Computed values

When an O atom (in C10H14CuO4; bonded to C, and to Cu of the surface; one of 2 alike) of the adsorbed product of the step Cu(acac)2 → Cu(acac)* + acac* on bare Cu(111) (coverage 1.14 per nm²) is calculated with r²SCAN+rVV10 (remark: the product may have lower forms), the bonded O–C distance is 1.27 angstrom, the d(O–Cu_surf) is 2.03 angstrom and the Δz above the uppermost heavy atom of the adsorbate-free surface is 2.0 angstrom.
When an O atom (bonded to C, and to Hf of the surface; accepting an H bond from O) of intact adsorbed acetylacetone (enol) on fluorinated monoclinic HfO<sub>2</sub>(001) with 7.6 × 10¹⁴ bridging F atoms/cm² (θ = 0.95 nm⁻²) is calculated with r²SCAN+rVV10 (remark: one of several forms of this termination; the surface is metastable, as it has a lower form), the bonded O–C distance is 1.28 angstrom, the d(O–Hf_surf) is 2.20 angstrom, the H···A distance as acceptor A in O–H···A is 1.64 angstrom and the Δz above the uppermost heavy atom of the adsorbate-free surface is 1.0 angstrom.